{"compound": "perovskite SrTiO3 with 1 La for Sr and 1 Li for Sr in 4 formula units", "system": "lowest arrangement found, stress-free, space group Cm", "method": "r2SCAN+rVV10", "remark": "not checked against measurements", "effective coordination number of Li": 4.9, "largest deviation of Li from its ideal lattice site [Å]": 1.00, "mean distance between lanthanum and its coordinating neighbours [Å]": 2.613, "shortest La bond length [Å]": 2.537, "effective coordination number of La": 9.9, "largest deviation of La from its ideal lattice site [Å]": 0.17}
{"compound": "monoclinic (P21/c) ZrO2 with Li on 6.25% of the cation sites and compensating vacancies on 4.69% of the O sites", "system": "stress-free, one quasi-random Zr30Li2O61 cell", "method": "r2SCAN+rVV10", "effective coordination number of Li": 4.8, "average bond length lav of Li [Å]": 2.092, "effective coordination number of Zr": 6.5, "average bond length lav of Zr [Å]": 2.130, "effective coordination number of O": 3.4, "average bond length lav of O [Å]": 2.131}